[rev-vdW-DF2//r2SCAN+rVV10] bare Ru(0001), reaction Ir(MeCp)(chd) → C12H14Ir* + H* (by C-H scission; Ir(MeCp)(chd) = (1,3-cyclohexadiene)(methylcyclopentadienyl)iridium), 1.01 nm² cell (remark: r2SCAN+rVV10 missed its lab check on barriers; a higher saddle may lie on the way; crowded by its periodic images): E_TS relative to the separated reactants = -2.18 eV
[rev-vdW-DF2//r2SCAN+rVV10] W(110) (clean surface), reaction [C7H5O2]* + MoCl5 → Cl* + [C7H5O2]MoCl4* at a full inhibitor layer of benzoic acid (bound by PhCOOH → C7H5O2* + ½ H2; 2.0 per nm²), slab cell with a surface area of 1.48 nm² (remark: not checked against measurements; from a constrained structure, not a true saddle): E_TS relative to the separated reactants = -0.87 eV, energy barrier with respect to the adsorbed state = 0.55 eV
[rev-vdW-DF2//r2SCAN+rVV10] Cu(111) (clean surface), reaction [C4H10Si]H* + Ru(EtCp)2 → [C4H10Si]Ru(EtCp)* + EtCpH (Ru(EtCp)2 = bis(ethylcyclopentadienyl)ruthenium) at a full inhibitor layer of butylsilane (bound by SiH3(nBu) → SiC4H11* + ½ H2; 6.1 per nm²), slab cell with a surface area of 1.48 nm² (remark: not checked against measurements; from a constrained structure, not a true saddle): E_TS relative to the separated reactants = 9.91 eV, energy barrier with respect to the adsorbed state = 10.36 eV
[optB88-vdW//r2SCAN+rVV10] amorphous HfO2 with 6.7 OH per nm², reaction [C3H3N2]H* + Hf(NMe2)4 → [C3H3N2]Hf(NMe2)3* + HNMe2 (Hf(NMe2)4 = tetrakis(dimethylamido)hafnium) at a full inhibitor layer of imidazole (bound by imidazole + OH* → C3H3N2* + H2O; 3.3 per nm²), less one molecule per cell,, 1.19 nm² cell (remark: not checked against measurements; an unconfirmed saddle; one patch of a glass that a learned potential made; other bonds change too): E_TS relative to the separated reactants = -1.36 eV, energy barrier with respect to the adsorbed state = 0.17 eV